Calculated properties

In experiments on NbCo2 (Fd-3m), the formation enthalpy is -13.7 kcal/mol (298 K). When NbCo2 (Fd-3m) is calculated with LDA, the formation energy is -0.24 eV per atom.
When Ba4InAs3Te (Cmmm) is calculated with r2SCAN+rVV10, the formation energy is -1.35 eV per atom.